DFT results

Na2Li2NpO5 (space group Cm) | HSE12s | net magnetic moment: 0.10 μB/atom
(0001)-oriented δ-Y4Zr3O12 surface, 8.8 Å film | HSE06 | surface energy: 0.84 J/m2
(100)-oriented monoclinic Nb3Ni5Sb5 surface (space group C2), 9.2 Å film | r²SCAN | surface energy: 1.72 J/m2
tetragonal CaY2SnN (space group P4/mmm), neutral tin self-interstitial, 30-atom cell, from the pure elements | HSE06 (remark: doubtful: it includes the strain energy of another functional's geometry) | formation energy: 1.91 eV
tetragonal MgCo2P2 (space group I4/mmm), palladium dopant on a cobalt site, 1 in 10 | HSE06 | substitution energy: 0.28 eV
NiAs-type IrSn | optB88-vdW | density of states within about 0.4 eV of the Fermi level: 0.429 states/eV per atom
Mg2NiSi (space group P63/mmc), (11-20) surface, 10.2 Å film | LDA (remark: doubtful) | density of states within about 0.2 eV of the Fermi level: 0.289 states/eV per atom
tetragonal Y2Pt4Al3Ge (space group P-4m2), neutral aluminum vacancy (4-fold site), 30-atom cell, from the pure elements | PBEsol | formation energy: 2.02 eV
tetragonal Sr2MnCu3As4 (space group P-4m2), silicon dopant on an arsenic site (site 2 of 3), 1 in 16 | PBEsol (remark: not the ground state) | lattice constant a: 4.261 Å | lattice constant c: 10.11 Å | mean distance from the doped site to its 4 nearest neighbours: 2.409 Å | change in volume per atom: -0.549 %
triclinic TlHgInBr5Cl (space group P1) | PBEsol | volume: 33.3 Å³/atom
rhombohedral TiSnPtS6 (space group R3), atomically thin sheet, 2 layers | HSE06+D3 (remark: doubtful: the cells may differ in a second way, such as a distortion that only some of them made, so their differences needn't come from the stated change) | electron affinity: 5.29 eV
orthorhombic SrSbO2Cl (space group Cmcm) | r²SCAN | volume: 18.8 Å³/atom
(010)-oriented monoclinic Y4N2S2Se surface (space group C2/m), 7.6 Å film | AM05 | ionization energy: 4.11 eV
(100)-oriented monoclinic FePt2Ni8 surface (space group C2/m), 6.2 Å film | HSE06 | density of states within about 0.2 eV of the Fermi level: 0.248 states/eV per atom | spin polarisation near the Fermi level: -12.39 % | largest spin moment on one atom: 3.466 μB
cubic RhCo3 (space group Pm-3m), copper dopant on a rhodium site, 1 in 8 | HSE06 | density of states within about 0.4 eV of the Fermi level: 0.372 states/eV per atom | spin polarisation near the Fermi level: -58.00 % | net spin moment of the cell: 55.84 μB | largest spin moment on one atom: 2.180 μB
(010)-oriented orthorhombic LiO surface (space group Pnma), 9.8 Å film | HSE12s | ionization energy: 6.54 eV
(11-20)-oriented trigonal RbMgCrF6 surface (space group P312), 5.2 Å film | r²SCAN | surface energy: 0.70 J/m2
(110)-oriented tetragonal NbV4Fe5 surface (space group P4/mmm), 4.0 Å film | PBEsol (remark: doubtful) | net magnetic moment: 0.11 μB/atom
(110)-oriented monoclinic HfNi2Te3 surface (space group C2/m), 11.2 Å film | optPBE-vdW | work function: 4.81 eV
monoclinic Se2S (space group P2_1), antimony dopant on a selenium site (site 2 of 2), 1 in 24 | PBEsol+D3(BJ) (remark: doubtful: it includes the strain energy of another functional's geometry) | substitution energy: 0.51 eV
La4Cu4S7O (space group R3m) | MACE-MPA-0 (machine-learned potential) | formation energy: -1.46 eV/atom
trigonal LiSr3Ru2O9 (space group P-3), calcium dopant on a strontium site (site 1 of 2), 1 in 9 | HSE06 | density of states within about 0.4 eV of the Fermi level: 0.416 states/eV per atom
tetragonal Cs4CrTe4 (space group I-42m) | PBEsol | elastic Debye temperature: 94.40 K
tetragonal HfPd2Ag (space group P4/mmm), neutral silver vacancy, 32-atom cell | r²SCAN | mean outward shift of the defect site's first shell of neighbours: -0.044 Å | largest shift of a host atom: 0.087 Å